{"formula": "a-InGaZnO4 cooled at a rate of 3 × 10¹² K/s", "case": "In atom (bonded to 6 O; 3.85 Å from the defect) at an O vacancy holding one H (charge +1; as H on metal; the missing O was bonded to 2 In and 1 Ga; nearest metals Ga at 1.9 Å, In at 2.0 Å, In at 2.4 Å, Ga at 3.3 Å and Zn at 3.4 Å)", "xc": "HSE06 on r2SCAN geometries", "remark": "such values missed their lab check, which had only other elements; a learned potential made the glass", "quadrupole coupling C_Q of ¹¹⁵In [MHz]": 174}